Calculated properties

| formula | symmetry | case | theory | remark | result |
|---|---|---|---|---|---|
| VAl4O7 | Cmcm | neutral O interstitial, 24-atom cell | mTASK | - | total spin moment per cell 4 μB; largest on-site spin moment 2.039 μB |
| ThZrTiO6 | Cm | neutral Th vacancy, 36-atom cell | r2SCAN+D3(BJ)-ATM | - | total spin moment per cell 4 μB; largest on-site spin moment 0.647 μB |
| monoclinic BaH4O2Br2 | C2/c | neutral V_H (site 1 of 2), periodic cell with 36 atoms | r2SCAN+D3(BJ) | - | total spin moment per cell 1 μB; largest on-site spin moment 0.289 μB |
| tetragonal Rb2NaScBr6 | I4/m | neutral Br_i, periodic cell with 30 atoms | GAM | - | total spin moment per cell 1 μB; largest on-site spin moment 0.295 μB |
| tetragonal CdInAlSe4 | I-4 | Cl_Se, substituted fraction x = 1/20 | DD-RSH-CAM | doubtful | total spin moment per cell 1 μB |
| MgTe | R-3m | neutral F interstitial, 28-atom cell | DSH | doubtful | total spin moment per cell 1 μB |
| tetragonal silicon disulfide | - | Sb_Si, substituted fraction x = 1/8 | r²SCAN | - | total spin moment per cell 1 μB; largest on-site spin moment 0.133 μB |
| rock salt lead sulfide | - | Ir_Pb, 6.25% Ir doping | rev-vdW-DF2 | doubtful: the moment doesn't fit the electron count, so bands are partly filled on this k-mesh | total spin moment per cell 0.554 μB; largest on-site spin moment 0.137 μB |
| orthorhombic ZrTi2SiO8 | Cmmm | neutral V_O (next to 1 Si and 2 Ti), periodic cell with 48 atoms | EV93 | doubtful: the moment doesn't fit the electron count, so bands are partly filled on this k-mesh | total spin moment per cell 1.069 μB; largest on-site spin moment 0.252 μB |
| trigonal SrRu2O6 | P-31m | Cl_O, substituted fraction x = 1/18 | MS1 | - | total spin moment per cell 5.001 μB; largest on-site spin moment 1.769 μB |
| MgCdZn2O4 | Pmm2 | neutral Mg vacancy, 32-atom cell | vdW-DF-cx | - | total spin moment per cell 1.999 μB; largest on-site spin moment 0.346 μB |
| rock salt lead selenide | Fm-3m | Pd_Pb, substituted fraction x = 1/16 | r²SCAN | - | total spin moment per cell 2 μB; largest on-site spin moment 0.926 μB |
| hexagonal RbTe | P-62m | Bi_Te (site 2 of 2), substituted fraction x = 1/18 | GGA-PBEsol | - | total spin moment per cell 1 μB; largest on-site spin moment 0.308 μB |
| ilmenite-type calcium stannate | - | P_O, substituted fraction x = 1/24 | r2SCAN+D3(BJ) | - | total spin moment per cell 1 μB; largest on-site spin moment 0.492 μB |
| cubic bismuth germanate | I-43d | Pd_Ge, substituted fraction x = 1/6 | r2SCAN+D3(BJ)-ATM | - | total spin moment per cell 2 μB; largest on-site spin moment 0.727 μB |
| KAgF4 | I4/mcm | Hg substituting for Ag, 1 in 4 | PBEsol+SOC | - | total spin moment per cell 0.983 μB; largest on-site spin moment 0.312 μB; magnitude of the largest atomic orbital magnetic moment 0.058 μB |